Computed values

At the DFT-PBEsol level, orthorhombic PbMn<sub>2</sub>SeTe<sub>2</sub> [Imm2] (on the lattice of PbMg2SeTe2) (remark: doubtful: the gap is so narrow that the bands may be crossed or inverted) shows a calculated bandgap energy of 0.04 eV.
At the DFT-PBEsol level, monoclinic YScTaNbO<sub>8</sub> [P2] (-1.2% uniaxial strain along [001]) shows a cell volume per atom of 11.9 Å³ per atom.
According to DFT-PBE, a 2D sheet of NbMoS<sub>4</sub> has an electron affinity (EA) of 5.86 eV.
According to DFT-PBEsol, monoclinic Au<sub>5</sub>Ag [P2/m] (+1.2% biaxial strain in the (001) plane) has a density of states N(E) averaged over approximately E<sub>F</sub> ± 0.2 eV of 0.250 states/eV per atom and an average of the two in-plane principal stresses (tension taken as positive) of 2.952 GPa.
At the DFT-PBE level, monoclinic Be<sub>5</sub>ZnO<sub>6</sub> [Cm] (+2% biaxial strain in the (001) plane) shows a longest Be–neighbour distance in the first coordination sphere of 1.774 Å and an out-of-plane strain ε<sub>⊥</sub> for the (001) orientation of -1.025 %.
According to PET-OMat-S (machine-learned potential), trigonal SrSi<sub>2</sub> [P-3m1] has a bulk modulus of 54 GPa. In the lab, SrSi2 (SrSi2 type, P4332) shows a bulk modulus of 50.3 GPa.
At the PET-MAD-S 1.6 (machine-learned potential) level, orthorhombic YInB<sub>2</sub>N<sub>4</sub> [Pmmm] shows a cell volume per atom of 10.8 Å³ per atom.
According to PET-OMAD-S (machine-learned potential), PbSn4Se5 [I4/mmm] (-2.4% uniaxial strain along [100]) has a cell volume per atom of 26.6 Å³ per atom.
According to DFT-PBE, TaTi3Si2Ge2 [Pmmm] (-4.5% biaxial strain in the (100) plane, other dimensions held) has a calculated bandgap energy of 0.00 eV.
At the rev-vdW-DF2 level, Sn2Ge2Se3Te [Pm] (-1.5% biaxial strain in the (001) plane) shows a lattice constant a of 4.563 Å, a cell length b of 4.025 Å, a length of lattice vector c of 11.49 Å, a mass per unit volume of 5.879 g/cm3, a mean NN distance of 2.687 Å and a minimum first-shell distance around Ge of 2.596 Å.
According to mBJ, alpha-Ga<sub>2</sub>O<sub>3</sub> has a calculated bandgap energy of 4.45 eV. As measured, it has a band gap of 5.1 eV (α, corundum).
At the MACE-MPA-0 (machine-learned potential) level, a 2D sheet of WSeTe (+1.5% biaxial strain in its plane) shows a strain energy per atom of 6.663 meV/atom and a mean in-plane 2D stress (positive = tensile) of 2.041 N/m.
At the DFT (r2SCAN) level, monoclinic Sr<sub>4</sub>RuIrO<sub>8</sub> [C2/m] shows a net magnetization of 0.22 μ_B/atom.
At the DFT (r2SCAN) level, trigonal Sc<sub>3</sub>C<sub>2</sub>Br [P-3m1] shows an E<sub>f</sub> of -1.14 eV per atom.
At the DFT-PBE level, rhombohedral CaSiO<sub>3</sub> [R-3c] shows an E<sub>f</sub> of -2.80 eV per atom. In the lab, CaSiO3 (phase not stated) shows a formation enthalpy of -378.6 kcal/mol, or -3.284 eV/atom (298 K).
At the DFT-PBEsol level, monoclinic Ti<sub>4</sub>AlSiC<sub>2</sub> [Pm] (at 20 GPa) shows a cell volume per atom of 11.8 Å³ per atom.
According to DFT-PBE, monoclinic HfW<sub>3</sub>Mo<sub>2</sub>N<sub>6</sub> [C2/m] has an E<sub>f</sub> of -0.48 eV per atom.
According to DFT (r2SCAN), rhombohedral BaAl<sub>2</sub>B<sub>2</sub>O<sub>7</sub> [R32] has a cell volume per atom of 15.0 Å³ per atom.
At the hybrid DFT (HSE06) level, tetragonal ordered YSc<sub>0.5</sub>In<sub>0.5</sub>N<sub>2</sub> [I-4m2] shows a calculated bandgap energy of 1.80 eV.
According to PBE+D3(BJ), rhombohedral ordered InTe<sub>0.25</sub>Se<sub>0.25</sub>S<sub>0.5</sub> [R3m] (+2.25% shear strain between [1-100] and [0001]) (remark: doubtful: the gap is so narrow that the bands may be inverted) has a m<sub>h</sub>* (harmonic average over directions) of 0.550 m0.
At the DFT-PBEsol level, gahnite (ZnAl<sub>2</sub>O<sub>4</sub>) (remark: doubtful) shows a m<sub>h</sub>* (harmonic average over directions) of 0.871 m0.
At the WC level, trigonal InGa<sub>3</sub>Al<sub>2</sub>P<sub>6</sub> [P3m1] shows a cell volume per atom of 21.5 Å³ per atom.
According to DFT (r2SCAN), rhombohedral ordered Cd<sub>0.5</sub>Hg<sub>0.5</sub>Se<sub>0.25</sub>Te<sub>0.75</sub> [R3m] has a cell volume per atom of 33.8 Å³ per atom.
According to EAM (force field), cubic WRe [Pm-3m] (at 16 GPa) has a cell volume per atom of 14.3 Å³ per atom.
At the HSE06@PBE level, rhombohedral As<sub>2</sub>Te<sub>2</sub>S [R3m] shows a calculated E<sub>g</sub> (direct) of 0.504 eV.
At the DFT-PBE level, rhombohedral HfWC<sub>2</sub> [R-3m] shows a lattice constant a of 3.174 Å, a length of lattice vector c of 15.61 Å, a mass per unit volume of 14.14 g/cm3 and a mean NN distance of 2.229 Å.
At the DFT (r2SCAN) level, rhombohedral ordered In<sub>0.75</sub>Ga<sub>0.25</sub>As [R3m] shows an E<sub>f</sub> of -0.39 eV per atom.
At the DFT-PBEsol level, monoclinic NbZr<sub>2</sub>TiO<sub>8</sub> [C2/m] (remark: doubtful) shows a density of states N(E) averaged over approximately E<sub>F</sub> ± 0.4 eV of 0.336 states/eV per atom and a near-E<sub>F</sub> spin polarization of 37.30 %.
At the DFT (LDA) level, orthorhombic Ba<sub>2</sub>MnVO<sub>6</sub> [Pmm2] shows a net magnetization of 0.34 μ_B/atom.
According to DFT-PBEsol, rhombohedral ordered Ca<sub>3</sub>P<sub>0.5</sub>As<sub>1.5</sub> [R-3m] has an effective mass of electrons of 0.56 m0.
According to r2SCAN+rVV10, monoclinic TaIrS<sub>4</sub> [P2/m] has a calculated bandgap energy of 0.00 eV.
At the PET-MAD-S 1.6 (machine-learned potential) level, hexagonal Li<sub>3</sub>Sb (remark: without LO-TO splitting) shows a highest Γ-point phonon frequency of 425 1/cm.